Computed values

At the r2SCAN+rVV10 level, a surface O atom (bonded to Si, and to Hf of the adsorbate; 0.2 Å above the adsorbate-free surface's top heavy atom) beside the adsorbed product of the step O-H* + Hf(MeCp)2Me(OMe) → O-Hf(MeCp)2Me* + MeOH on α-cristobalite SiO2(101) with 4.9 single silanols per nm² (coverage 0.61 per nm²) (remark: the product may have lower forms) shows a bond length d(O-Si) of 1.60 angstrom and a r(O_surf–Hf_ads) of 2.00 angstrom.